First-principles data

rhombohedral nickel(II) telluride (R3m) was studied in r2SCAN, where its density of electronic states g(E) within roughly 0.2 eV on either side of the Fermi level equals 0.522 states/eV per atom. orthorhombic PtNi3Ge4 (platinum nickel germanide) (Cmmm) (under an applied pressure of 2 GPa) was studied in PBE, where its density of electronic states g(E) within roughly 0.2 eV on either side of the Fermi level equals 0.481 states/eV per atom. Within LDA, CsCl-type silver(I) fluoride (remark: doubtful) is found to have a density of electronic states g(E) within roughly 0.2 eV on either side of the Fermi level of 0.148 states/eV per atom. Within PBE, tetragonal FeGa2Se4 (iron gallium selenide) (P-42m) (remark: not the ground state) is found to have a density of electronic states g(E) within roughly 0.2 eV on either side of the Fermi level of 0.155 states/eV per atom, a spin polarization P close to the Fermi level of -99.51 % and a highest spin moment of any atom of 3.431 μB. orthorhombic LaNiZn2 intermetallic (Cmmm) (+2.4% uniaxial strain parallel to [010]) was studied in PBEsol, where its density of electronic states g(E) within roughly 0.2 eV on either side of the Fermi level equals 0.630 states/eV per atom and its σ_uniaxial (tensile > 0) equals 1.710 GPa. tetragonal TaTiN2 (tantalum titanium nitride) (P4/mmm) was studied in PBE (remark: doubtful), where its density of electronic states g(E) within roughly 0.2 eV on either side of the Fermi level equals 0.429 states/eV per atom. Within PBE+D3(BJ), CuBiNF (P3m1) is found to have a density of electronic states g(E) within roughly 0.2 eV on either side of the Fermi level of 0.627 states/eV per atom and an avg. Fermi velocity v_F of 4.075 10⁵ m/s. Within SCAN, orthorhombic ordered NbAs0.5P0.5 (Imm2) ((001) in-plane biaxial strain of +1%) (remark: doubtful) is found to have a density of electronic states g(E) within roughly 0.2 eV on either side of the Fermi level of 0.164 states/eV per atom. hexagonal zirconium mononitride (P6_3/mmc) (-2% uniaxial strain parallel to [1-100]) was studied in PBE, where its density of electronic states g(E) within roughly 0.2 eV on either side of the Fermi level equals 0.281 states/eV per atom, its elastic strain energy equals 6.624 meV per atom and its σ_uniaxial (tensile > 0) equals -8.537 GPa. Within r2SCAN, rhombohedral NbZrCSi (R3m) is found to have a density of electronic states g(E) within roughly 0.2 eV on either side of the Fermi level of 0.684 states/eV per atom and an avg. Fermi velocity v_F of 3.524 10⁵ m/s. tetragonal Sr2NbPbO6 (strontium niobium lead oxide) (P4/mmm) was studied in PBE+U, where its density of electronic states g(E) within roughly 0.2 eV on either side of the Fermi level equals 0.088 states/eV per atom. Within SCAN, trigonal molybdenum dioxide (P-3m1) is found to have a density of electronic states g(E) within roughly 0.2 eV on either side of the Fermi level of 0.525 states/eV per atom and an avg. Fermi velocity v_F of 3.364 10⁵ m/s. δ-Ni3Nb was studied in revTPSS, where its density of electronic states g(E) within roughly 0.2 eV on either side of the Fermi level equals 0.656 states/eV per atom. Within BLYP, B2 YAu (Pm-3m) is found to have a density of electronic states g(E) within roughly 0.2 eV on either side of the Fermi level of 0.589 states/eV per atom and an avg. Fermi velocity v_F of 6.164 10⁵ m/s. PtNiCu (P3m1) was studied in vdW-DF2, where its density of electronic states g(E) within roughly 0.2 eV on either side of the Fermi level equals 1.312 states/eV per atom, its avg. Fermi velocity v_F equals 2.833 10⁵ m/s, its spin polarization P close to the Fermi level equals -65.40 % and its highest spin moment of any atom equals 0.565 μB. hexagonal TiMoTe4 (titanium molybdenum telluride) (P-6m2) was studied in LDA, where its density of electronic states g(E) within roughly 0.2 eV on either side of the Fermi level equals 0.358 states/eV per atom. tetragonal Pb4Ga intermetallic (I4/mmm) was studied in rSCAN (remark: doubtful: the k-mesh, or the interpolation on it, may be too coarse), where its density of electronic states g(E) within roughly 0.2 eV on either side of the Fermi level equals 0.446 states/eV per atom. Within PBEsol, rhombohedral PtPd4 intermetallic (R-3m) (+2% [0001] uniaxial strain, lateral dimensions fixed) is found to have a density of electronic states g(E) within roughly 0.2 eV on either side of the Fermi level of 2.031 states/eV per atom, an elastic strain energy of 5.575 meV per atom and a σ_uniaxial (tensile > 0) of 5.866 GPa. Within PBEsol, monoclinic ZrHf3C2N2 (Pm) (-0.5% uniaxial strain parallel to [001]) is found to have a density of electronic states g(E) within roughly 0.2 eV on either side of the Fermi level of 0.246 states/eV per atom, an elastic strain energy of 0.424 meV per atom and a σ_uniaxial (tensile > 0) of -2.259 GPa. Within rev-vdW-DF2, Ag (Im-3m) is found to have a density of electronic states g(E) within roughly 0.2 eV on either side of the Fermi level of 0.282 states/eV per atom, an avg. Fermi velocity v_F of 13.81 10⁵ m/s, an elastic stiffness coefficient c11 of 95.52 GPa, an elastic stiffness coefficient c12 of 105.3 GPa and an elastic stiffness coefficient c44 of 60.78 GPa. LaAgO3 (Pm-3m) (at 10 GPa) was studied in rSCAN, where its density of electronic states g(E) within roughly 0.2 eV on either side of the Fermi level equals 0.159 states/eV per atom. trigonal InVC2 (indium vanadium carbide) (P3m1) (+2% uniaxial strain parallel to [0001]) was studied in PBEsol (remark: doubtful), where its density of electronic states g(E) within roughly 0.2 eV on either side of the Fermi level equals 0.373 states/eV per atom. cubic PtIn2 intermetallic (Fm-3m) was studied in PBEsol, where its density of electronic states g(E) within roughly 0.2 eV on either side of the Fermi level equals 0.379 states/eV per atom and its avg. Fermi velocity v_F equals 11.38 10⁵ m/s. FePdB2 (Amm2) (+2.4% biaxial strain in the (001) plane) was studied in PBEsol, where its density of electronic states g(E) within roughly 0.2 eV on either side of the Fermi level equals 0.407 states/eV per atom, its avg. Fermi velocity v_F equals 3.388 10⁵ m/s, its spin polarization P close to the Fermi level equals -16.58 % and its highest spin moment of any atom equals 1.491 μB. cubic ETO was studied in PBEsol (remark: doubtful), where its density of electronic states g(E) within roughly 0.2 eV on either side of the Fermi level equals 0.746 states/eV per atom and its spin polarization P close to the Fermi level equals 73.97 %. Within PBE+D4, tetragonal InBSb2 (P-4m2) ((100) in-plane biaxial strain of +2%) is found to have a density of electronic states g(E) within roughly 0.2 eV on either side of the Fermi level of 0.187 states/eV per atom, an avg. Fermi velocity v_F of 4.903 10⁵ m/s, an elastic strain energy of 6.699 meV per atom and a ⟨σ_∥⟩ (tension positive) of 1.834 GPa. tetragonal HfMo2Si2 (hafnium molybdenum silicide) (I4/mmm) was studied in LDA, where its density of electronic states g(E) within roughly 0.2 eV on either side of the Fermi level equals 0.960 states/eV per atom. orthorhombic Pt3Zn3Ga2 intermetallic (Pmm2) was studied in WC, where its density of electronic states g(E) within roughly 0.2 eV on either side of the Fermi level equals 0.426 states/eV per atom. hexagonal ZrNiCu intermetallic (P-62m) was studied in PW91, where its density of electronic states g(E) within roughly 0.2 eV on either side of the Fermi level equals 0.747 states/eV per atom. Mo6PbSn (Pm-3) (on the lattice of Nb6PbSn) was studied in PBE, where its density of electronic states g(E) within roughly 0.2 eV on either side of the Fermi level equals 0.699 states/eV per atom. Within r2SCAN, Cr4GaSiC2 (P-6m2) is found to have a density of electronic states g(E) within roughly 0.2 eV on either side of the Fermi level of 0.800 states/eV per atom. Within LDA, Co2NiSi6 (P-3m1) is found to have a density of electronic states g(E) within roughly 0.2 eV on either side of the Fermi level of 0.224 states/eV per atom.